With r2SCAN+rVV10, we obtain for BuSH adsorbed on amorphous SiO2 with 4.1 Si-CH3 per nm² (coverage 0.69 per nm², intact) (remark: one small patch, and a learned potential made the glass) an energy cost of deforming the surface to its adsorbed geometry of 0.02 eV, an adsorbate preparation energy of 0.04 eV, an interaction term of the adsorption energy, with adsorbate and surface in their deformed geometries of -0.64 eV and a nonlocal correlation contribution to the adsorption energy (dispersion) of -0.40 eV.
With r2SCAN+rVV10, we obtain for COS adsorbed on fluorinated monoclinic HfO2(-111), with 18.3 F per nm² (coverage 0.76 per nm², intact) (remark: the surface is metastable, as it has a lower form; a bond of the surface opens) an energy cost of deforming the surface to its adsorbed geometry of 0.27 eV, an adsorbate preparation energy of 0.02 eV, an interaction term of the adsorption energy, with adsorbate and surface in their deformed geometries of -0.74 eV, a nonlocal correlation contribution to the adsorption energy (dispersion) of -0.24 eV, a change in zero-point vibrational energy on adsorption of 0.03 eV and a highest harmonic wavenumber of the adsorbate of 2058 cm⁻¹.
With r2SCAN+rVV10, we obtain for GaEt3 adsorbed on Si(111), with one H on each top Si atom (coverage 0.87 per nm², intact) an energy cost of deforming the surface to its adsorbed geometry of 0.01 eV, an adsorbate preparation energy of 0.02 eV, an interaction term of the adsorption energy, with adsorbate and surface in their deformed geometries of -0.55 eV and a nonlocal correlation contribution to the adsorption energy (dispersion) of -0.39 eV.
With r2SCAN+rVV10, we obtain for SiH4/hydroxylated α-Al2O3(0001), bridging OH density 15.3 nm⁻² (coverage 0.73 per nm², intact) an energy cost of deforming the surface to its adsorbed geometry of 0.00 eV, an adsorbate preparation energy of 0.01 eV, an interaction term of the adsorption energy, with adsorbate and surface in their deformed geometries of -0.31 eV, a nonlocal correlation contribution to the adsorption energy (dispersion) of -0.15 eV, a change in zero-point vibrational energy on adsorption of 0.05 eV and a highest harmonic wavenumber of the adsorbate of 2249 cm⁻¹.
Calculations on (CH3)2AlCl adsorbed on unterminated Ru(10-10) (coverage 1.09 per nm², intact) with r2SCAN+rVV10 (remark: at best metastable, as a reacted form is lower in r2SCAN+rVV10) yield an energy cost of deforming the surface to its adsorbed geometry of 0.21 eV, an adsorbate preparation energy of 1.99 eV, an interaction term of the adsorption energy, with adsorbate and surface in their deformed geometries of -5.28 eV and a nonlocal correlation contribution to the adsorption energy (dispersion) of -0.62 eV.
Calculations on BuNH2 adsorbed on amorphous Si3N4 with 4.3 NH2 and 4.3 NH per nm² (coverage 0.86 per nm², intact) with r2SCAN+rVV10 (remark: one small patch, and a learned potential made the glass; the surface is metastable, as it has a lower form; a bond of the surface opens) yield an energy cost of deforming the surface to its adsorbed geometry of 2.12 eV, an adsorbate preparation energy of 0.09 eV, an interaction term of the adsorption energy, with adsorbate and surface in their deformed geometries of -3.23 eV and a nonlocal correlation contribution to the adsorption energy (dispersion) of -0.30 eV.